Calculated properties

formula, space group, system, functional, remark, result
BaMnO8S2, "R-3, #148", "neutral point defect Mn_i, 36-atom supercell", r2SCAN+rVV10, -, theoretical widest band gap in the vicinity of the Fermi level 1.827 eV; theoretical HOMO-LUMO gap 1.827 eV
In3Ir, "Pnma, #62", "(110) face, 8.3 Å thick", GGA-PBEsol, -, density of states N(E) averaged over approximately EF ± 0.2 eV 0.419 states/eV per atom
Ir3V2Zn, "P4/mmm, #123", "neutral point defect Zn_V, supercell size: 24 atoms, reference: pure elements", GGA-PBEsol, -, ΔEf 0.8 eV
BiO5RbSr2, "Immm, #71", "(100) face, 4.2 Å thick", HSE, -, theoretical band gap 3.0 eV
CrGa2Ir, "Fm-3m, #225", "point defect Al_Ga, site fraction 1/16", PBEsol+DMFT, -, largest long-lived d-shell local moment in the paramagnetic state 3.161 μB; largest equal-time local magnetic moment of any d shell 3.464 μB
C15 Cr2Nb, "Fd-3m, #227", "point defect Ga_Nb, site fraction 1/8", LDA, -, density of states N(E) averaged over approximately EF ± 0.4 eV 0.947 states/eV per atom
CuSSb, "Pnma, #62", "(010) face, 7.9 Å thick", r²SCAN, -, workfunction 4.9 eV
YSc2In3N6, Pmm2, "neutral In vacancy (site 3 of 3), 24-atom cell, from the pure elements", r²SCAN, -, ΔEf 4.7 eV
GeTiV, "I4/mmm, #139", -, GGA-PBEsol, -, lowest zone-center optical phonon frequency (negative if imaginary) 132.5 cm⁻¹
Al4CuIr3La2, "C222, #21", "neutral point defect Al_i, 30-atom supercell", rev-vdW-DF2, -, density of states N(E) averaged over approximately EF ± 0.4 eV 0.618 states/eV per atom
KGeF2Cl, P21/m, -, LDA, doubtful: it includes the strain energy of another functional's geometry, formation enthalpy -2.2 eV/atom
As2In6NP2Sb, "Cm, #8", -, r²SCAN, -, formation enthalpy -0.2 eV/atom
TiMn2Pt, P4/mmm, -, r²SCAN, -, density of states N(E) averaged over approximately EF ± 0.4 eV 0.913 states/eV per atom; maximum atom-resolved spin moment 3.778 μB
Ti6Bi2N, P-3m1, -, HSE, -, density of states N(E) averaged over approximately EF ± 0.2 eV 0.586 states/eV per atom
As5GaIn7P3, "P1, #1", "neutral point defect Ga_As (site 4 of 5), supercell size: 32 atoms, reference: pure elements", mBEEF, doubtful: it includes the strain energy of another functional's geometry, ΔEf 2.1 eV
Cr2GaO8Rb, "C2/m, #12", "point defect Ca_Rb, site fraction 1/4", r2SCAN+rVV10, doubtful: it includes the strain energy of another functional's geometry, ΔE_sub -1.8 eV
Ta2RuCo2Ni3, Amm2, -, r²SCAN, -, mean Ni–neighbor distance (12 nearest neighbors) 2.601 angstrom
AgSe2Y, "P2_12_12_1, #19", -, PET-OMat-S (machine-learned potential), -, formation enthalpy -1.2 eV/atom
N10Ta5V, "Amm2, #38", -, GGA-PBEsol, doubtful: the gap is so narrow that the bands may be inverted, me* 0.44 m_0
MgCd3STe3, P3m1, "(11-20) surface, 4.5 Å film", HSE, -, surface energy γ 0.2 J/m^2
Ga5PAs4, Imm2, -, GGA-PBEsol, -, harmonic average of the effective mass of holes over crystal directions 0.109 m_0; isotropic shear modulus μ (Hill approximation) 45.16 GPa; E_VRH 112.1 GPa; VRH Poisson's ratio 0.241; Vickers hardness predicted by an empirical model 6.819 GPa
Ru2Ni3CuAl6, P4mm, "neutral Ni-on-Cu antisite, 48-atom cell", r²SCAN, -, average outward relaxation of the first-neighbor shell around the defect -0.018 angstrom; maximum host-atom displacement 0.034 angstrom
Cu2GePd6, "P-62m, #189", "(10-10) face, 18.8 Å thick", GGA-PBEsol, -, workfunction 4.9 eV
Au2RhY, "I4/mmm, #139", "(100) face, 6.0 Å thick", mTASK, -, workfunction 3.6 eV
BaCaO8Y4, "F-43m, #216", -, r²SCAN, -, formation enthalpy -3.6 eV/atom
perovskite YGaO3, Pnma, "C substituting for O (4-fold site), 1 in 24", HSEsol, "doubtful: differences from other cells or methods may come from unequal k-meshes, smearings or other settings", maximum atom-resolved spin moment 0.790 μB
F6MnTi, "Fm-3m, #225", "neutral point defect V_Mn, supercell size: 32 atoms, reference: pure elements", LDA, -, ΔEf 5.0 eV
Re3S6Se4W2, "Cm, #8", -, r2SCAN+D3(BJ), -, formation enthalpy -0.6 eV/atom
Ir6MoTa5, "Cm, #8", near pair, r²SCAN, doubtful: the reference from which the result counts may be unsound, pair binding energy (negative = bound) 0.116 eV
NiSi2TiV2, "R-3m, #166", "neutral point defect v_Ni, supercell size: 24 atoms, reference: pure elements", GGA-PBEsol, -, ΔEf 0.1 eV
MgScAu, P-62m, "Pt substituting for Au (next to 3 Mg and 6 Sc), 1 in 9", r2SCAN-L, -, density of states N(E) averaged over approximately EF ± 0.4 eV 0.819 states/eV per atom
Ir5SrZn7, "C2, #5", "neutral point defect Ir_Zn (next to 4 Ir and 6 Zn), 26-atom supercell", r2SCAN+SOC, -, density of states N(E) averaged over approximately EF ± 0.4 eV 0.653 states/eV per atom